Calculated properties

compound & system & method & remark & result \\
\hline
gaseous Fe(C4H6)(CO)2⁻ & doublet, anion of: (butadiene)dicarbonyliron & ωB97X-D3(BJ) & - & shortest central atom–ligand distance d(Fe–C) 1.745 Å; longest Fe(center)–C(ligand) distance 2.125 Å; θ(C–Fe–C) 97 degrees; smallest C-Fe-C4H6 angle 124 degrees; largest C-Fe-C4H6 angle 139 degrees \\
gaseous FeCp(SiH3)(CO)2 & name: dicarbonyl(cyclopentadienyl)(silyl)iron & ωB97X-D3(BJ) & - & shortest central atom–ligand distance d(Fe–C) 1.759 Å; longest Fe(center)–C(ligand) distance 2.095 Å; Fe–Si interatomic distance 2.264 Å; θ(C–Fe–C) 95 degrees; C–Fe–Ct angle (Ct = cyclopentadienyl centroid) 129 degrees; C–Fe–Si angle 85 degrees \\
gaseous FeCp(SiH3)(CO)⁺ & doublet, rearranged, cation of: carbonyl(cyclopentadienyl)(silyl)iron & ωB97X-D3(BJ) & a ground state's spin is unsure & distance between the closest pair of iron and carbon atoms 1.832 Å; Fe–Si interatomic distance 2.143 Å \\
gaseous FeCp & name: (cyclopentadienyl)iron & ωB97X-D3(BJ) & a ground state's spin is unsure & shortest central atom–ligand distance d(Fe–C) 2.269 Å; longest Fe(center)–C(ligand) distance 2.337 Å \\
gaseous Fe(vtms)(CO)4 & vtms: vinyltrimethylsilane & PBE0-D3(BJ) & - & shortest Fe-C distance, centre to ligand 1.768 Å; longest iron-carbon distance from centre to ligand 2.121 Å; IAO atomic charge at the Fe center 0.57 e; q(Fe) of the central atom from Bader analysis 0.74 e \\
gaseous Fe(C2H4)(CO)3⁻ & doublet, anion of: tricarbonyl(ethylene)iron & ωB97X-D3(BJ) & - & shortest central atom–ligand distance d(Fe–C) 1.771 Å; longest Fe(center)–C(ligand) distance 2.029 Å; smallest angle between two Fe–C bonds at the same Fe atom 99 degrees; widest angle at iron between two Fe–C bonds 108 degrees; smallest C-Fe-C2H4 angle 106 degrees; largest C-Fe-C2H4 angle 120 degrees \\